Calculated properties

We ran r2SCAN ΔSCF on N on Se's site next to a vacancy of Se in 2H-WSe2 in P63/mmc (2H polytype, at the measured lattice, charge -1, atom: Se with 3 W at 2.49 to 2.52 Å, 3.5 Å from the defect) (remark: such values missed their lab check, which had only other elements; the ground state's spin is unsure) and found that its Se 3d core-level shift (CLS) referenced to the ideal bulk crystal is -0.48 eV, its initial-state component of the selenium 3d XPS chemical shift, referenced to the defect-free host is -0.49 eV and its final-state term of the Se 3d CLS (referenced to the defect-free bulk) is 0.01 eV.